Simulation summary

## TlAuS2 (space group C2/m)
HSE06 hybrid DFT results
calculated direct gap E_g^dir: 0.81 eV
calculated energy gap including spin-orbit interaction: 0.34 eV
mass density: 6.77 g/cm3
formation energy with respect to competing phases: 61 meV per atom

## BiZrTe2 (space group P21/m, No. 11)
r²SCAN+rVV10, with faces that a learned potential relaxed and DFT didn't results
5 nm particle formation energy from slabs optimized with a machine learning potential rather than DFT: -0.567 eV/atom

## RbSrCl3 (space group Pnma)
HSE06 hybrid DFT results
calculated direct gap E_g^dir: 6.69 eV

## Chevrel-phase Mo3S4, nonmagnetic calculation
r2SCAN meta-GGA results
mass density: 5.11 g/cm3
cohesive energy of the solid: 4.89 eV/atom
D(E_F): 0.575 per eV per atom
measured: Mo3S4 (R-3): density 5.2 g/cm³ (X-ray density from lattice parameters)

## LaBe2Ge2 (space group I4/mmm)
r2SCAN meta-GGA results
net magnetic moment μ: 0.00 μB/atom

## Mg2Co3Ni9P7 (space group P-6, No. 174)
r2SCAN meta-GGA results
net magnetic moment μ: 0.00 μB/atom

## TlCuMg17Cd5S24 (space group P1, No. 1), (011) face
r2SCAN meta-GGA results
remark: may be polar
specific surface energy: 0.62 J/m^2

## Hf2TiSi2 (space group P4/mbm, No. 127)
r2SCAN meta-GGA results
volume: 17.2 A^3/atom